Y₃Al₅O₁₂ garnet, point defect Si_Y, growth conditions chosen to minimise the dopant's formation energy, chemical potentials of 0 eV (Si) and -3.17 eV (Y) referenced to the elements by r2SCAN with HSE06 band edges (remark: not checked against measurements) → ΔEf(q = +1) with the Fermi energy at the VBM -0.29 eV, ΔEf(q = 0) with the Fermi energy at the VBM 4.26 eV, ΔEf(q = -1) with the Fermi energy at the VBM 9.00 eV, formation energy ΔEf with the Fermi level at the center of the bandgap 2.83 eV